Simulation summary

* aqueous species Mg(C6H5O7)(OH)(H2O)2²⁻, octahedral, singlet, ligand bound by 1 alcohol OH and 2 carboxyl O, protonated at coordinated alcohol O; ligand, in any protonation state: citrate: B3LYP-D4/C-PCM with no outer waters minimum Mg–O_carboxyl bond distance 2.067 Å, d_max(Mg–O_carboxyl) 2.095 Å, d(Mg–OH, ligand alcohol) 2.126 Å, Mg–O_OH distance 1.970 Å, shortest Mg–O_w bond distance 2.126 Å, maximum Mg–O(water) bond length 2.155 Å